DFT results

* Pd2Au3Sn2 (C2/m): DFT (r2SCAN) density of states at the Fermi energy 0.31 per eV per atom
* LaMo6Se4S4 (P1): DFT (r2SCAN) density of states at the Fermi energy 0.52 per eV per atom
* monoclinic Zr₂Hf₂N₃ (C2/m, monoclinic): DFT (r2SCAN) density of states at the Fermi energy 0.35 per eV per atom
* tetragonal RhRuCaB₂ (I4̄m2, tetragonal): DFT (r2SCAN) density of states at the Fermi energy 0.33 per eV per atom
* ScCu2 (I4/mmm): DFT (r2SCAN) density of states at the Fermi energy 0.36 per eV per atom
* orthorhombic Sc₃P₂S (Immm, orthorhombic): DFT (r2SCAN) density of states at the Fermi energy 0.27 per eV per atom
* tetragonal InTi₄Ge₇ (I4̄m2, tetragonal): DFT (r2SCAN) density of states at the Fermi energy 0.26 per eV per atom
* tetragonal Ir₃CoSc₂Si₄ (P4̄m2, tetragonal): DFT (r2SCAN) density of states at the Fermi energy 0.57 per eV per atom
* hexagonal Pb₃CuLa₅ (P6₃/mcm, hexagonal): DFT (r2SCAN) density of states at the Fermi energy 0.67 per eV per atom
* rhombohedral ZnPtRh₂Sc₄ (R3̄m, rhombohedral): DFT (r2SCAN) density of states at the Fermi energy 0.46 per eV per atom
* Y6NiRh (Pmc21): DFT (r2SCAN) density of states at the Fermi energy 0.94 per eV per atom
* Ca3Au7Ga4 (C2/m): DFT (r2SCAN) density of states at the Fermi energy 0.36 per eV per atom
* monoclinic Ag₃PdMg₆ (P2₁/m, monoclinic): DFT (r2SCAN) density of states at the Fermi energy 0.28 per eV per atom
* orthorhombic Ga₂PtSrGe (Imm2, orthorhombic): DFT (r2SCAN) density of states at the Fermi energy 0.33 per eV per atom
* monoclinic Ga₂ScLa₂ (C2/m, monoclinic): DFT (r2SCAN) density of states at the Fermi energy 0.66 per eV per atom
* tetragonal Pt₂Rh₅W (I4/mmm, tetragonal): DFT (r2SCAN) density of states at the Fermi energy 0.63 per eV per atom